First-principles data

formula; space group; method; result
ScKS2; R-3m, #166; r2SCAN meta-GGA; "high-frequency dielectric constant 5.10; lowest optical phonon frequency 117 cm-1; highest zone-centre phonon wavenumber with the longitudinal-optical (LO) correction 374 cm-1; greatest of the three principal refractive indices 2.37; largest principal value of Z*(Sc) 4.36 e"
Na4OI2; I4/mmm; r2SCAN+rVV10, averaged at 300 K; mean hole effective mass mh* 6.22 m_0